Computed values

cubic Nb6CuGa intermetallic [Pm-3] | r²SCAN | electrons per atom (filled shells, Nb 4d) 4.3 | band centre from the Fermi level (filled shells, Nb 4d) -1.98 eV | electrons per atom (filled shells, Cu 3d) 9.6 | band centre from the Fermi level (filled shells, Cu 3d) -3.39 eV | electrons per atom (filled shells, Ga 4s) 1.0 | band centre from the Fermi level (filled shells, Ga 4s) -7.21 eV
rhombohedral La6CoZnIn2 intermetallic [R-3] | r²SCAN | electrons per atom (filled shells, La 5d) 2.4 | band centre from the Fermi level (filled shells, La 5d) -1.36 eV | electrons per atom (filled shells, La 4f) 0.1 | band centre from the Fermi level (filled shells, La 4f) -0.95 eV | electrons per atom (filled shells, Co 3d) 7.7 | band centre from the Fermi level (filled shells, Co 3d) -2.24 eV
monoclinic ytterbium iron germanide (YbFeGe) [C2/m] | r²SCAN | electrons per atom (filled shells, Ge 4s) 1.3 | band centre from the Fermi level (filled shells, Ge 4s) -9.00 eV | electrons per atom (filled shells, Ge 4p) 3.1 | band centre from the Fermi level (filled shells, Ge 4p) -3.01 eV
melilite-type Sm2Be2GeO7 | r²SCAN | electrons per atom (filled shells, Sm 5d) 1.1 | band centre from the valence band top (filled shells, Sm 5d) -2.16 eV | electrons per atom (filled shells, Ge 4s) 0.5 | band centre from the valence band top (filled shells, Ge 4s) -7.09 eV | electrons per atom (filled shells, Ge 4p) 1.0 | band centre from the valence band top (filled shells, Ge 4p) -4.22 eV
tetragonal chromium manganese gallium carbide (CrMn2GaC) [P4/mmm] | r²SCAN | electrons per atom (filled shells, Ga 4p) 2.6 | band centre from the Fermi level (filled shells, Ga 4p) -3.13 eV | electrons per atom (filled shells, C 2p) 3.5 | band centre from the Fermi level (filled shells, C 2p) -4.67 eV
triclinic C13H9AuCl3N [P-1] | r2SCAN+rVV10 | electrons per atom (filled shells, C 2p) 2.8 | band centre from the valence band top (filled shells, C 2p) -4.87 eV | electrons per atom (filled shells, Cl 3p) 5.4 | band centre from the valence band top (filled shells, Cl 3p) -2.01 eV
orthorhombic strontium indium aluminum telluride (Sr2InAlTe5) [Cmc21] | r2SCAN+rVV10 | electrons per atom (filled shells, Te 5p) 4.8 | band centre from the valence band top (filled shells, Te 5p) -1.82 eV
orthorhombic lanthanum palladium germanide (LaPd5Ge2) [Immm] | r²SCAN | electrons per atom (filled shells, Ge 4s) 1.4 | band centre from the Fermi level (filled shells, Ge 4s) -9.36 eV | electrons per atom (filled shells, Ge 4p) 2.7 | band centre from the Fermi level (filled shells, Ge 4p) -3.91 eV
Y9Mg5Rh4 [P4/mmm] | r²SCAN | electrons per atom (filled shells, Y 4d) 2.2 | band centre from the Fermi level (filled shells, Y 4d) -1.75 eV | electrons per atom (filled shells, Rh 4d) 8.5 | band centre from the Fermi level (filled shells, Rh 4d) -2.49 eV
tetragonal Cu(BF4)F [P4/n] | r2SCAN+U | electrons per atom (filled shells, Cu 3d) 9.1 | band centre from the valence band top (filled shells, Cu 3d) -2.35 eV | electrons per atom (filled shells, B 2p) 0.8 | band centre from the valence band top (filled shells, B 2p) -5.48 eV | electrons per atom (filled shells, F 2p) 5.6 | band centre from the valence band top (filled shells, F 2p) -2.92 eV
orthorhombic MgZrGaAl intermetallic [Pmmm] | r²SCAN | electrons per atom (filled shells, Zr 4d) 3.6 | band centre from the Fermi level (filled shells, Zr 4d) -2.15 eV | electrons per atom (filled shells, Ga 4s) 1.2 | band centre from the Fermi level (filled shells, Ga 4s) -6.94 eV | electrons per atom (filled shells, Ga 4p) 2.5 | band centre from the Fermi level (filled shells, Ga 4p) -3.15 eV
monoclinic lithium lutetium osmium oxide (LiLu2OsO6) [P21/c] | r²SCAN | electrons per atom (filled shells, O 2p) 4.9 | band centre from the valence band top (filled shells, O 2p) -3.77 eV
Ag6AlSb [P4/mmm] | r²SCAN | electrons per atom (filled shells, Ag 4d) 9.8 | band centre from the Fermi level (filled shells, Ag 4d) -5.07 eV | electrons per atom (filled shells, Al 3p) 2.5 | band centre from the Fermi level (filled shells, Al 3p) -3.53 eV | electrons per atom (filled shells, Sb 5s) 1.8 | band centre from the Fermi level (filled shells, Sb 5s) -9.41 eV
cubic barium uranium oxide (Ba6UO8) [Fm-3m] | r2SCAN+U | electrons per atom (filled shells, O 2p) 5.1 | band centre from the Fermi level (filled shells, O 2p) -4.56 eV
tetragonal Ca2RhCu3Ga4 intermetallic [P-4m2] | r²SCAN | electrons per atom (filled shells, Rh 4d) 8.5 | band centre from the Fermi level (filled shells, Rh 4d) -2.55 eV | electrons per atom (filled shells, Cu 3d) 9.7 | band centre from the Fermi level (filled shells, Cu 3d) -3.40 eV | electrons per atom (filled shells, Ga 4s) 1.3 | band centre from the Fermi level (filled shells, Ga 4s) -6.46 eV
monoclinic GeSi2As3 [C2/m] | r2SCAN+rVV10 | electrons per atom (filled shells, As 4p) 3.4 | band centre from the valence band top (filled shells, As 4p) -3.32 eV